First-principles data

* rhombohedral Cd3Pb2STe4 (R3m, rhombohedral), at the lattice parameters of Cd3Hg2STe4: PET-OMAD-S (machine-learned potential) lowest zone-centre optic mode frequency (negative when imaginary) -28.09 cm⁻¹
* tetragonal SrCaZn (P4/nmm, tetragonal): PBEsol lowest zone-centre optic mode frequency (negative when imaginary) 63.95 cm⁻¹
* monoclinic Sc6SbAs2Se3 (C2/m, monoclinic): PBEsol lowest zone-centre optic mode frequency (negative when imaginary) 71.88 cm⁻¹
* monoclinic La4S2TeSeH4 (C2/m, monoclinic), +1.5% equibiaxial strain in (010), other strain components zero: PBEsol lowest zone-centre optic mode frequency (negative when imaginary) 79.12 cm⁻¹, average high-frequency dielectric constant 8.424, n∞ (orientational average) 2.902
* Sc2ZrZn (P4/mmm): PET-OMat-S (machine-learned potential) lowest zone-centre optic mode frequency (negative when imaginary) 118.3 cm⁻¹
* trigonal Na2ThAs2 (P-3m1, trigonal), under biaxial strain of -1.2% in the (11-20) plane: r²SCAN lowest zone-centre optic mode frequency (negative when imaginary) 104.2 cm⁻¹
* orthorhombic PH2F3 (Cmcm, orthorhombic), under an applied pressure of 1 GPa: HSE06+D3 lowest zone-centre optic mode frequency (negative when imaginary) -34.53 cm⁻¹
* rhombohedral MgZn4S3Te2 (R3m, rhombohedral): MACE-MPA-0 (machine-learned potential) lowest zone-centre optic mode frequency (negative when imaginary) 19.88 cm⁻¹
* hexagonal NbRuIr (P6_3/mmc, hexagonal): PBEsol lowest zone-centre optic mode frequency (negative when imaginary) 73.00 cm⁻¹, ρph(300 K) in the ab plane 28.49 μΩ·cm, c-axis ρe-ph at 300 K 22.33 μΩ·cm, λ 0.457, electronic MFP λe (T = 300 K) 6.939 nm
* tetragonal LiZn2InSe4 (I-42m, tetragonal): PBEsol lowest zone-centre optic mode frequency (negative when imaginary) 62.77 cm⁻¹, average high-frequency dielectric constant 6.877, n∞ (orientational average) 2.622
* Sr2PdSe (R-3m): MACE-MPA-0 (machine-learned potential) lowest zone-centre optic mode frequency (negative when imaginary) 77.81 cm⁻¹
* trigonal CaAu2Se2 (P-3m1, trigonal): r²SCAN lowest zone-centre optic mode frequency (negative when imaginary) 17.17 cm⁻¹
* hexagonal YRh3Al2 (P6/mmm, hexagonal): PET-OMat-S (machine-learned potential) lowest zone-centre optic mode frequency (negative when imaginary) 15.97 cm⁻¹
* rhombohedral Pd5Pb (R32, rhombohedral): EAM (force field) lowest zone-centre optic mode frequency (negative when imaginary) 37.11 cm⁻¹
* MnAl5 (P-62m), +1% biaxial strain in the (0001) plane: vdW-DF3-opt1 lowest zone-centre optic mode frequency (negative when imaginary) 162.8 cm⁻¹
* rhombohedral thallous iodate (TlIO3) (R3m, rhombohedral): PBEsol lowest zone-centre optic mode frequency (negative when imaginary) 46.76 cm⁻¹
* tetragonal Ta2Cu (I4/mmm, tetragonal): AM05 lowest zone-centre optic mode frequency (negative when imaginary) 97.70 cm⁻¹
* orthorhombic HfGaSi (Imma, orthorhombic): PET-OMat-S (machine-learned potential) lowest zone-centre optic mode frequency (negative when imaginary) 35.15 cm⁻¹
* rocksaline MgMoN2: PBEsol lowest zone-centre optic mode frequency (negative when imaginary) 121.6 cm⁻¹, average high-frequency dielectric constant 11.51, n∞ (orientational average) 3.393
* CoAsS (Pmn21), +1.2% shear strain between [010] and [001]: r²SCAN lowest zone-centre optic mode frequency (negative when imaginary) 161.6 cm⁻¹
* LaAu2AgGa2 (P-3m1): MACE-MPA-0 (machine-learned potential) lowest zone-centre optic mode frequency (negative when imaginary) 47.25 cm⁻¹
* CuAu-type copper indium sulfide, under biaxial strain of +0.5% in the (001) plane: r²SCAN lowest zone-centre optic mode frequency (negative when imaginary) 66.37 cm⁻¹
* rhombohedral In7P5As2 (R3m, rhombohedral): PET-OMat-S (machine-learned potential) lowest zone-centre optic mode frequency (negative when imaginary) 27.86 cm⁻¹, average lattice thermal conductivity at 300 K 24.62 W/(m·K), phonon thermal conductivity κph in the plane normal to c at 300 K 26.52 W/(m·K), c-axis phonon thermal conductivity κph at T = 300 K 20.83 W/(m·K), Tr(κL)/3 at 300 K with zero isotopic mass variance 24.70 W/(m·K)
* CdSiF6 (R-3): SevenNet-0 (machine-learned potential) lowest zone-centre optic mode frequency (negative when imaginary) 97.65 cm⁻¹